First-principles data

1. m-ZrO₂, vacancy–Si defect pair (v_O–Si_Zr), charge +1, spin 1/2, on the O site with 3 Zr at a mean 2.09 Å, about C1 symmetry, nucleus: Si with 4 O at 1.66 to 1.70 Å, part of the defect, 3.36 Å from the atom with the most spin: PBEsol on HSE06 geometries (remark: this charge is never the stable one; the isotropic part lacks core polarization) isotropic ²⁹Si hyperfine coupling a -4.86 MHz, axial ²⁹Si hyperfine coupling b (A∥ = a + 2b) -0.34 MHz
2. interstitial hydrogen in low-density amorphous InGaZnO₄ (5.24 g/cm³), model 1 (168 atoms/cell): r2SCAN + transition-state theory (remark: a learned potential made the glass; not checked against measurements) ratio of the proton's diffusivity to the deuteron's (at 100 °C) 4.1, ratio of the proton's diffusivity to the deuteron's (at 200 °C) 2.8, ratio of the proton's diffusivity to the deuteron's (at 300 °C) 2.2, ratio of the proton's diffusivity to the deuteron's (at 400 °C) 1.9
3. hydroxylated monoclinic HfO2(-111), with 2.3 terminal OH and 2.3 bridging OH per nm², band of the Ta-Cl stretch of Cl bonded to Hf and Ta (mixed with the Ta-Cl stretch of Cl bonded to Ta; one mode per cell) at the reacting site after the step O-H* + TaCl5 → O-TaCl4* + HCl, 1.3 nm² cell: r2SCAN+rVV10 (remark: the product may have lower forms; less sure, as it couples to atoms that were held) share of the named motion in the band 48 %
4. Pt (Fm3̄m), unsupported 0.68-nm-thick nanosheet with (111) faces, made, 3 atomic layers thick, top surface covered by an ordered oxygen overlayer at 7.5 atoms nm⁻²: PBEsol relaxed interlayer spacing (layers 1 and 2 from the top) 2.268 Å, relaxed interlayer spacing (layers 2 and 3 from the top) 2.287 Å
5. Nb located at the Σ7 (0001) twist grain boundary of hcp Ru, A = 1.33 nm² per solute: PBEsol (remark: the same calculation in r2SCAN missed its lab check) segregation energy from a substitutional site in bulk Ru (negative if bound) (most stable site) -0.35 eV
6. amorphous oxide with a metal composition of In:Ga:Zn = 3:1:2, O atom (bonded to 3 In and 1 Zn; 3.45 Å from the defect) at an O vacancy holding one H (charge -1; as H on metal; the missing O was bonded to 1 In and 2 Zn; nearest metals Zn at 1.8 Å, Zn at 2.0 Å, In at 2.1 Å, In at 3.3 Å and Ga at 3.4 Å): LAK on r2SCAN geometries (remark: such values missed their lab check; a learned potential made the glass; it may ionize in a larger cell; metals trap two of the electrons, and in HSE06 such forms are almost never as stable as charge +1) quadrupole coupling C_Q of ¹⁷O -1.55 MHz
7. gas-phase reaction Ru(CH₂CHCH₂)₂(cod) + Si₂H₆ → Ru(CH₂CHCH₂)(SiH₃)(cod) + SiH₃CH₂CHCH₂, cod: 1,5-cyclooctadiene: ωB97M-V//ωB97X-D3(BJ) (remark: not checked against measurements) reaction enthalpy at 298 K 18.8 kJ/mol, Gibbs energy of reaction at 100 °C and 1 bar -2.5 kJ/mol, Gibbs energy of reaction at 200 °C and 1 bar -7.6 kJ/mol, Gibbs energy of reaction at 300 °C and 1 bar -12.6 kJ/mol, Gibbs energy of reaction at 400 °C and 1 bar -17.4 kJ/mol
8. reaction RhCl3* → RhCl2* + Cl* on Si-terminated MnP-type RhSi(011) (axes b < a < c) precovered with 7.6 CH3 per nm², surface cell area 1.58 nm²: harmonic transition-state theory on r2SCAN+rVV10//rev-vdW-DF2 (remark: the same calculation in rev-vdW-DF2 missed its lab check on clean surfaces' barriers; the layer rearranges into a higher form than its reference, and a lower one may exist; the search may have missed a lower arrangement of the layer; may be too fast, as any rise to the separated fragments isn't counted) log10 of the forward rate constant in s⁻¹ (200 °C) 8.0, log10 of the forward rate constant in s⁻¹ (300 °C) 8.8, log10 of the forward rate constant in s⁻¹ (400 °C) 9.3, log10 of the reaction probability per collision from the gas (300 °C, if the layer doesn't block it) 0.0
9. acid hydrolysis of the Si-C bond of Si(OH)₃-CH₂F by H₃O⁺ in water (cluster model of an as-deposited or plasma-treated low-k film), plus 3 explicit H2O, etchant conc. 1 M, proceeding associatively: DLPNO-CCSD(T)/CBS//B3LYP-D4 plus ωB97M-V/SMD solvation (remark: this method missed its lab check; probably too high, as the hydronium must stay beside the bond) Gibbs energy barrier at 25 °C (largest rise from the reactants or any minimum reached first) 201.2 kJ/mol, log10 of the Eyring rate per bond in s⁻¹ (25 °C, 1 mol/L of etchant) -22.5
10. additional molybdenum atom in the amorphous GeSe matrix, charge state +1, EF at midgap, averaged over the lowest-energy site of each cell: DD-PBE0 on r2SCAN geometries (remark: not checked against measurements; a learned potential made the glass; an electronic state is unsure) solution energy (against a free Mo atom) -5.37 eV
11. amorphous Ga-Zn oxide (Ga:Zn = 1:1), Ga atom (bonded to 4 O; to 5 O without the defect; 1.97 Å from the defect) at an O vacancy (charge +2; the missing O was bonded to 2 Ga and 1 Zn; nearest metals Ga at 1.6 Å, Ga at 2.0 Å, Zn at 2.0 Å, Zn at 3.0 Å and Zn at 3.4 Å): HSE06 on r2SCAN geometries (remark: such values missed their lab check; a learned potential made the glass; includes a lasting rearrangement of the glass) quadrupole coupling C_Q of ⁷¹Ga -13.7 MHz
12. uncovered (110) face of molybdenum, gain peak (mostly the C-O stretch of O bonded to C and two Mo; the highest in wavenumber of 3 such) in the infrared difference spectrum (after less before, reacting groups only, field normal to the surface, 20 cm-1 line width) of the step Ru(dmbd)(CO)3 → Ru(dmbd)(CO)2* + CO* (dmbd = 2,3-dimethylbutadiene), cell area 1.1 nm²: r2SCAN+rVV10 (remark: such values missed their lab check in r2SCAN+rVV10; the product may have lower forms) harmonic wavenumber 1343 cm-1